Calculated properties

We ran transition-state theory on r²SCAN+rVV10 on the reaction Ru(cymene)(chd) → Ru(cymene)* + chd (with further changes of bonds; Ru(cymene)(chd) = (1,3-cyclohexadiene)(p-cymene)ruthenium) on a-SiO₂ slab with 4.1 surface OH per nm² (1.45 nm² cell, gas at 10 Pa) (remark: this method missed its lab check on sticking probabilities; a lower path may exist; one patch of a glass that a learned potential made; other bonds change too; the adsorbed product is no minimum; the products lie above the transition state; the saddle may be that of another motion; the slab has a lower form; with estimated vibrations) and found that its log10 of the net rate per site in s⁻¹, ignoring competing reactions (150 °C) is -10.8, its log10 of the net rate per site in s⁻¹, ignoring competing reactions (250 °C) is -8.9, its log10 of the net rate per site in s⁻¹, ignoring competing reactions (350 °C) is -7.7 and its log10 of the net rate per site in s⁻¹, ignoring competing reactions (450 °C) is -6.9.

We ran transition-state theory on optB88-vdW//r²SCAN+rVV10 on the reaction [C4H9O3P]H* + MoCl5 → [C4H9O3P]MoCl4* + HCl at a full inhibitor layer of butylphosphonic acid (bound by BuPO3H2 + OH* → PC4H10O3* + H2O; 5.4 per nm²), less one molecule per cell, on amorphous Al2O3 with 7.2 OH per nm² (1.11 nm² cell, gas at 10 Pa) (remark: not checked against measurements; a chelated product may be lower; from a constrained structure, not a true saddle; one patch of a glass that a learned potential made; the reference layer relaxed to a lower form; the slab has a lower form; the true top may be higher; with estimated vibrations) and found that its log10 of the net rate per site in s⁻¹, ignoring competing reactions (250 °C) is 4.1, its log10 of the net rate per site in s⁻¹, ignoring competing reactions (400 °C) is 3.4 and its log10 of the net rate per site in s⁻¹, ignoring competing reactions (550 °C) is 2.5.

We ran transition-state theory on HSE06-D3(BJ)//r²SCAN+rVV10 on the reaction N-H* + SiH3(NiPr2) → N-SiH3* + HNiPr2 (SiH3(NiPr2) = (diisopropylamino)silane) on amorphous Si3N4 with 4.3 NH2 and 4.3 NH per nm² (1.16 nm² cell, gas at 10 Pa) (remark: r2SCAN+rVV10 missed its lab check on sticking probabilities; a lower path may exist; its edge-sharing tetrahedra may be unusually reactive; one patch of a glass that a learned potential made; the slab has a lower form) and found that its log10 of the net rate per site in s⁻¹, ignoring competing reactions (150 °C) is -6.5, its log10 of the net rate per site in s⁻¹, ignoring competing reactions (250 °C) is -5.7, its log10 of the net rate per site in s⁻¹, ignoring competing reactions (350 °C) is -5.1 and its log10 of the net rate per site in s⁻¹, ignoring competing reactions (450 °C) is -4.7.

We ran transition-state theory on r²SCAN+rVV10 on the reaction BuSH → SBu* + H* (by S-H scission, on the surface's metal atoms; BuSH = butanethiol) on Ru(0001), with a quarter layer of O in hcp hollows (2×2) (1.01 nm² cell, gas at 10 Pa) (remark: this method missed its lab check on sticking probabilities; with estimated vibrations) and found that its log10 of the net rate per site in s⁻¹, ignoring competing reactions (150 °C) is 4.4, its log10 of the net rate per site in s⁻¹, ignoring competing reactions (250 °C) is 4.4, its log10 of the net rate per site in s⁻¹, ignoring competing reactions (350 °C) is 4.3 and its log10 of the net rate per site in s⁻¹, ignoring competing reactions (450 °C) is 4.3.